compound & system & theory & remark & thermodynamic transition level ε(+2/+1) relative to the 4H-SiC valence band maximum [eV] & thermodynamic transition level ε(+1/0) relative to the 4H-SiC valence band maximum [eV] \\
\hline
interstitial carbon near the 4H-SiC(1-100)/SiO$_{2}$ interface & 0.9 Å into the 4H-SiC from interface 1, bonded to 3 C at charge +2, bonded to 3 C + 1 Si at charge -4 & TASK & one site in one model; includes a wider rearrangement of the stack; the defect moves or rebonds away from this site; the same calculation in HSE06 missed its lab check & 0.20 & 1.55 \\